Task: estimate the r²SCAN result for an O atom (bonded to 3 Ga; 2.55 Å from the defect) at interstitial H (charge +1; as a hydroxyl; nearest metals Zn at 2.2 Å, Ga at 2.4 Å, Zn at 2.6 Å, Zn at 2.7 Å and In at 2.7 Å) in a-InGaZnO$_{4}$ cooled at a rate of 270 × 10¹² K/s (remark: not checked against measurements; a learned potential made the glass; without the cell's charged background, about 0.2 eV higher per unit of positive charge; with the core hole its sign may differ).
Answer: initial-state O 1s core-level binding energy shift relative to the O average in the defect-free film 0.25 eV and defect-induced initial-state shift in the O 1s binding energy of the same atom 0.16 eV